Simulation summary

crystal; symmetry; system; expt.; functional; result
Sc₆C; P3̄1m; -; -; HISS; "elastic constant C33 152.7 GPa; elastic constant C44 8.76 GPa; Poisson's ratio (Hill average) 0.338; longitudinal speed of sound in a polycrystal 5.442 km/s; transverse speed of sound in a polycrystal 2.695 km/s; elastic Debye temperature 318.6 K"
In₄NAs₃; P3m1; constrained to the In₄NP₃ lattice; -; DFT-PBEsol; "elastic constant C33 157.8 GPa; elastic constant C44 15.05 GPa; Poisson's ratio (Hill average) 0.404; longitudinal speed of sound in a polycrystal 4.283 km/s; transverse speed of sound in a polycrystal 1.722 km/s; elastic Debye temperature 204.9 K"
Lu₄Co₂NiZn; R3̄m; constrained to the Sc₄Co₂NiZn lattice; -; DFT-PBEsol; "elastic constant C33 256.1 GPa; elastic constant C44 57.30 GPa; Poisson's ratio (Hill average) 0.338; longitudinal speed of sound in a polycrystal 4.404 km/s; transverse speed of sound in a polycrystal 2.180 km/s; elastic Debye temperature 292.2 K"
LaHgPb; P63mc; -; -; DFT-r2SCAN; "elastic constant C33 62.37 GPa; elastic constant C44 27.75 GPa; Poisson's ratio (Hill average) 0.343; longitudinal speed of sound in a polycrystal 2.678 km/s; transverse speed of sound in a polycrystal 1.310 km/s; elastic Debye temperature 142.3 K"
SrAg₃Al₂; P6/mmm; -; -; DFT-PBEsol; "elastic constant C33 135.5 GPa; elastic constant C44 40.84 GPa; Poisson's ratio (Hill average) 0.324; longitudinal speed of sound in a polycrystal 4.289 km/s; transverse speed of sound in a polycrystal 2.189 km/s; elastic Debye temperature 268.5 K"
VPO₅; P4/nmm; initial space group P4/nmm; -; DFT-PBEsol; "elastic constant C33 17.42 GPa; elastic constant C44 14.10 GPa; Poisson's ratio (Hill average) 0.234; longitudinal speed of sound in a polycrystal 5.458 km/s; transverse speed of sound in a polycrystal 3.215 km/s; elastic Debye temperature 463.7 K"
Ag₃O₂; R3̄m; -; -; DFT-r2SCAN; "elastic constant C33 64.64 GPa; elastic constant C44 5.15 GPa; Poisson's ratio (Hill average) 0.435; longitudinal speed of sound in a polycrystal 2.720 km/s; transverse speed of sound in a polycrystal 0.925 km/s; elastic Debye temperature 122.9 K"
BaSrPCl; R3m; -; -; DFT-r2SCAN; "elastic constant C33 42.93 GPa; elastic constant C44 18.75 GPa; Poisson's ratio (Hill average) 0.254; longitudinal speed of sound in a polycrystal 3.915 km/s; transverse speed of sound in a polycrystal 2.247 km/s; elastic Debye temperature 232.2 K"
Pd2S3; R-3m; -; -; optB88-vdW; "elastic constant C33 92.71 GPa; elastic constant C44 40.76 GPa; Poisson's ratio (Hill average) 0.313"
Ta₈Ru₃Cu; P4/mmm; -; -; DFT-PBEsol; "elastic constant C33 322.8 GPa; elastic constant C44 104.3 GPa; Poisson's ratio (Hill average) 0.384"
Nb3CrAl2C2; P3m1; -; -; DFT-PBEsol; "elastic constant C33 305.3 GPa; elastic constant C44 148.3 GPa; Poisson's ratio (Hill average) 0.232; longitudinal speed of sound in a polycrystal 7.457 km/s; transverse speed of sound in a polycrystal 4.405 km/s; elastic Debye temperature 610.6 K"
Ta₂W₃; I4/mmm; -; Ta0.40W0.60 (alloy, A2 (bcc), Im-3m): Debye temperature = 317 K (calorimetric, low-temperature limit); DFT-r2SCAN; "elastic constant C33 434.4 GPa; elastic constant C44 94.04 GPa; Poisson's ratio (Hill average) 0.326; longitudinal speed of sound in a polycrystal 4.753 km/s; transverse speed of sound in a polycrystal 2.416 km/s; elastic Debye temperature 315.9 K"
Y₃TiSn₂N₂; P3m1; -; -; DFT-r2SCAN; "elastic constant C33 216.4 GPa; elastic constant C44 67.36 GPa; Poisson's ratio (Hill average) 0.252; longitudinal speed of sound in a polycrystal 5.518 km/s; transverse speed of sound in a polycrystal 3.176 km/s; elastic Debye temperature 393.4 K"
Y₆Al₃O₂; I4/mmm; -; -; DFT-PBEsol; "elastic constant C33 100.4 GPa; elastic constant C44 16.62 GPa; Poisson's ratio (Hill average) 0.324; longitudinal speed of sound in a polycrystal 5.019 km/s; transverse speed of sound in a polycrystal 2.561 km/s; elastic Debye temperature 301.5 K"
ordered Sn₀.₅Ge₂Si₀.₅N₄; I4̄; -; -; DFT-r2SCAN; "elastic constant C33 276.8 GPa; elastic constant C44 138.0 GPa; Poisson's ratio (Hill average) 0.289; Vickers hardness (empirical estimate) 14.88 GPa; longitudinal speed of sound in a polycrystal 7.697 km/s; transverse speed of sound in a polycrystal 4.191 km/s"
Ba₂AuN; R3̄m; -; -; DFT-r2SCAN; "elastic constant C33 77.95 GPa; elastic constant C44 24.14 GPa; Poisson's ratio (Hill average) 0.307; longitudinal speed of sound in a polycrystal 2.995 km/s; transverse speed of sound in a polycrystal 1.579 km/s; elastic Debye temperature 172.7 K"
Hf₂Cu₂GaSiAs₂; P4̄m2; -; -; DFT-r2SCAN; "elastic constant C33 165.2 GPa; elastic constant C44 77.41 GPa; Poisson's ratio (Hill average) 0.262; longitudinal speed of sound in a polycrystal 4.926 km/s; transverse speed of sound in a polycrystal 2.798 km/s; elastic Debye temperature 367.2 K"
V₂Ta₄C₃N₃; P3m1; -; -; DFT-r2SCAN; "elastic constant C33 809.5 GPa; elastic constant C44 136.2 GPa; Poisson's ratio (Hill average) 0.262; longitudinal speed of sound in a polycrystal 6.840 km/s; transverse speed of sound in a polycrystal 3.887 km/s; elastic Debye temperature 589.1 K"
SrBi₂O₄; R3̄m; -; -; rev-vdW-DF2; "elastic constant C33 50.62 GPa; elastic constant C44 4.68 GPa; Poisson's ratio (Hill average) 0.407"
SnSe₃; P4/nmm; -; -; DFT-r2SCAN; "elastic constant C33 25.73 GPa; elastic constant C44 3.61 GPa; Poisson's ratio (Hill average) 0.301"
IrCo₂CuGa₄; R3̄m; -; -; DFT-PBEsol; "elastic constant C33 320.6 GPa; elastic constant C44 23.10 GPa; Poisson's ratio (Hill average) 0.422; longitudinal speed of sound in a polycrystal 4.601 km/s; transverse speed of sound in a polycrystal 1.690 km/s; elastic Debye temperature 246.4 K"
V₇Sn; I4/mmm; -; -; DFT-r2SCAN; "elastic constant C33 273.1 GPa; elastic constant C44 50.11 GPa; Poisson's ratio (Hill average) 0.349; longitudinal speed of sound in a polycrystal 6.169 km/s; transverse speed of sound in a polycrystal 2.974 km/s; elastic Debye temperature 410.9 K"
Ru₂Cu₃; R3̄m; -; -; DFT-PBEsol; "elastic constant C33 350.2 GPa; elastic constant C44 74.44 GPa; Poisson's ratio (Hill average) 0.314; longitudinal speed of sound in a polycrystal 5.660 km/s; transverse speed of sound in a polycrystal 2.949 km/s; elastic Debye temperature 424.1 K"
Na3Sr3Sb2Bi; P-62m; -; -; DFT-PBEsol; "elastic constant C33 64.78 GPa; elastic constant C44 25.31 GPa; Poisson's ratio (Hill average) 0.205; longitudinal speed of sound in a polycrystal 3.617 km/s; transverse speed of sound in a polycrystal 2.204 km/s; elastic Debye temperature 229.3 K"
Al4NPAs2; P-4m2; -; -; BEEF-vdW; "elastic constant C33 115.4 GPa; elastic constant C44 61.20 GPa; Poisson's ratio (Hill average) 0.257; Vickers hardness (empirical estimate) 7.573 GPa; longitudinal speed of sound in a polycrystal 6.788 km/s; transverse speed of sound in a polycrystal 3.882 km/s"
Co₂TiSi₂; I4/mmm; -; -; DFT-HSE06; "elastic constant C33 381.0 GPa; elastic constant C44 97.69 GPa; Poisson's ratio (Hill average) 0.274; longitudinal speed of sound in a polycrystal 7.676 km/s; transverse speed of sound in a polycrystal 4.283 km/s; elastic Debye temperature 614.0 K"
epsilon-TiO; -; -; TiO (phase not stated): Debye temperature = 410 K; DFT-r2SCAN; "elastic constant C33 422.0 GPa; elastic constant C44 153.9 GPa; Poisson's ratio (Hill average) 0.245; longitudinal speed of sound in a polycrystal 9.075 km/s; transverse speed of sound in a polycrystal 5.270 km/s; elastic Debye temperature 799.6 K"
Ba6MgAu; I4/mmm; -; -; DFT-r2SCAN; "elastic constant C33 20.42 GPa; elastic constant C44 7.10 GPa; Poisson's ratio (Hill average) 0.248; longitudinal speed of sound in a polycrystal 2.276 km/s; transverse speed of sound in a polycrystal 1.317 km/s; elastic Debye temperature 117.8 K"
Ti₅IrGa₂; I4/mmm; -; -; DFT-HSE06; "elastic constant C33 196.3 GPa; elastic constant C44 101.2 GPa; Poisson's ratio (Hill average) 0.293; longitudinal speed of sound in a polycrystal 5.752 km/s; transverse speed of sound in a polycrystal 3.111 km/s; elastic Debye temperature 415.7 K"
TiPt₂Se₃Te₃; P3m1; -; -; rVV10; "elastic constant C33 44.92 GPa; elastic constant C44 21.88 GPa; Poisson's ratio (Hill average) 0.265"
LiZr₄TiGe₄; P4/m; -; -; DFT-PBEsol; "elastic constant C33 210.1 GPa; elastic constant C44 115.0 GPa; Poisson's ratio (Hill average) 0.219; longitudinal speed of sound in a polycrystal 5.983 km/s; transverse speed of sound in a polycrystal 3.587 km/s; elastic Debye temperature 451.2 K"
Mg3N2; P63/mmc; -; -; DFT (LDA); "elastic constant C33 221.3 GPa; elastic constant C44 89.57 GPa; Poisson's ratio (Hill average) 0.229; longitudinal speed of sound in a polycrystal 9.005 km/s; transverse speed of sound in a polycrystal 5.340 km/s; elastic Debye temperature 760.6 K"